Calculated properties

HSE06 on r²SCAN geometries predicts that a Ga atom (bonded to 4 O; 3.48 Å from the defect) at an O vacancy (charge +2; the missing O was bonded to 1 In, 1 Ga and 1 Zn; nearest metals In at 2.2 Å, Zn at 2.7 Å, Ga at 2.8 Å, Zn at 3.0 Å and Zn at 3.2 Å) in low-density a-InGaZnO₄ model with ρ = 5.24 g·cm⁻³ (remark: such values missed their lab check; a learned potential made the glass) has a C_Q (e²qQ/h) of ⁷¹Ga of 17.6 MHz.